Sr<sub>0.5</sub>Ca<sub>0.5</sub>SnO<sub>3</sub>/SrZr<sub>0.75</sub>Ti<sub>0.25</sub>O<sub>3</sub> interface (substrate: Sr<sub>0.5</sub>Ca<sub>0.5</sub>SnO<sub>3</sub>(001)) by a dielectric-dependent hybrid + spin-orbit coupling → VBM of Sr<sub>0.5</sub>Ca<sub>0.5</sub>SnO<sub>3</sub> relative to SrZr<sub>0.75</sub>Ti<sub>0.25</sub>O<sub>3</sub> -0.412 eV, calculated band gap of Sr<sub>0.5</sub>Ca<sub>0.5</sub>SnO<sub>3</sub> 4.622 eV, calculated band gap of SrZr<sub>0.75</sub>Ti<sub>0.25</sub>O<sub>3</sub> 4.791 eV
TaPd3 on SiGe(110) by r2SCAN with HSE06 band edges (remark: this method failed its lab check) → barrier height Φ<sub>Bn</sub> 0.78 eV, barrier height Φ<sub>Bp</sub> 0.25 eV
tetragonal Sn(100)/trigonal Sb<sub>2</sub>Te(0001) stack by r2SCAN+rVV10 → ideal work of separation 0.50 J/m², shortest distance across the interface 3.12 Å, contact potential difference (CPD) -0.13 eV
tetragonal Ba<sub>3</sub>SiO<sub>5</sub>(112)/cubic AlSb(110) stack by r2SCAN+rVV10 → ideal work of separation 0.79 J/m², shortest distance across the interface 1.75 Å, interfacial dipole -2.22 eV